Computed values

compound	system	method	remark	Mg contribution to the conduction band minimum	Be contribution to the conduction band minimum
rock-salt MgO with 8 Be for Mg in 16 formula units	one quasi-random cell, stress-free, space group P1	r2SCAN+rVV10	not checked against measurements; the rock-salt cell is probably only metastable; the rock-salt cell is far from its ideal form	0.31	0.13